Formula & Case & Theory & Remark & Impurity segregation energy at the preferred site with respect to an interstitial position in bulk Si (negative = exothermic) [eV] \\
\hline
interstitial As at the Σ5 (210)[001] symmetric tilt grain boundary in diamond-cubic Si & charge number 0, interfacial solute concentration of one atom per 0.99 nm^2 & r2SCAN & not checked against measurements & -1.78 \\